Calculated properties

r²SCAN gives an O atom (bonded to 3 In and 1 Ga; 3.91 Å from the defect) at an O vacancy holding one H (charge +1; as H on metal; the missing O was bonded to 4 In; nearest metals In at 2.1 Å, In at 2.2 Å, In at 2.6 Å, In at 2.6 Å and In at 3.7 Å) in a-InGaZnO (In:Ga:Zn = 3:1:1) (remark: such values missed their lab check; a learned potential made the glass) a quadrupole coupling C_Q of ¹⁷O of 2.02 MHz and a field-gradient asymmetry η of 0.29.
ωB97M-V//ωB97X-D3(BJ) gives WOCl4(g) + HN(CH3)2(g) → WO(N(CH3)2)Cl3(g) + HCl(g) a Eckart tunneling factor at the highest transition state (100 °C) of 1.3, a Eckart tunneling factor at the highest transition state (200 °C) of 1.2, a Eckart tunneling factor at the highest transition state (300 °C) of 1.1 and a Eckart tunneling factor at the highest transition state (400 °C) of 1.1.